Q: What does r2SCAN give for an yttrium substitutional on lanthanum in rhombohedral RbLaS2 [R-3m] (1 in 7)?
A: The substitution energy E_sub is 0.17 eV.

Q: What does WC give for Al substituting for Si in zinc-blende SiGe [F-43m] (1 in 16)?
A: The substitution energy E_sub is 0.30 eV.

Task: estimate the LAK result for a tin substitutional on indium in trigonal Au3AgIn [P3m1] (1 in 6) (remark: doubtful: it includes the strain energy of another functional's geometry).
Answer: substitution energy E_sub 0.54 eV

Task: estimate the PBEsol result for Pt substituting for Ni in CoNi2Si6 [P-3m1] (1 in 8).
Answer: substitution energy E_sub 0.12 eV

Q: What does PBEsol give for a bismuth substitutional on mercury (site 2 of 5) in triclinic CdHg5Te6 [P1] (1 in 10)?
A: The substitution energy E_sub is 0.43 eV.

Task: estimate the PET-OMAD-S (machine-learned potential) result for a chlorine substitutional on sulfur in zinc-blende ZnS (1 in 16).
Answer: substitution energy E_sub 0.78 eV

Task: estimate the PBE result for a palladium substitutional on platinum in trigonal PtCuAl3 [P3m1] (under +2% of biaxial strain in the (0001) plane, 1 in 9).
Answer: substitution energy E_sub 0.57 eV

Task: estimate the PBEsol result for a phosphorus substitutional on sulfur in stannite Cu2CdSnS4 (1 in 16) (remark: doubtful: it includes the strain energy of another functional's geometry).
Answer: substitution energy E_sub 1.17 eV

Q: What does PBE+D3 give for a sulfur substitutional on iodine in trigonal Sr2H3I [P-3m1] (1 in 4) (remark: doubtful: it includes the strain energy of another functional's geometry)?
A: The substitution energy E_sub is 1.08 eV.

Q: What does revPBE+D3(BJ) give for S substituting for N (next to 2 Ge and 2 Si) in Ge3Si3N8 [R-3m] (1 in 16) (remark: doubtful: it includes the strain energy of another functional's geometry)?
A: The substitution energy E_sub is 2.88 eV.

Task: estimate the PBE result for an antimony substitutional on germanium in monoclinic GeSi2N4 [Cc] (1 in 4).
Answer: substitution energy E_sub 3.69 eV

Q: What does MACE-MPA-0 (machine-learned potential) give for an iridium substitutional on cobalt in B2 CoSi (1 in 16)?
A: The substitution energy E_sub is 0.62 eV.

Task: estimate the MACE-MPA-0 (machine-learned potential) result for Ni substituting for Co (next to 6 Co, 1 Ge and 6 Si) in Co4GeSi3 [R3] (1 in 16).
Answer: substitution energy E_sub 0.18 eV

Task: estimate the PBE+D3(BJ) result for a phosphorus substitutional on selenium (site 1 of 2) in triclinic WSeS [P-1] (1 in 8).
Answer: substitution energy E_sub 1.16 eV

Task: estimate the PBE result for Pt substituting for Ag in MgAg [P4/mmm] (under +1.5% of biaxial strain in the (001) plane, 1 in 16).
Answer: substitution energy E_sub -1.25 eV

Q: What does rev-vdW-DF2 give for an antimony substitutional on selenium (site 2 of 3) in trigonal Mo2SSe3 [P3m1] (1 in 12)?
A: The substitution energy E_sub is 1.83 eV.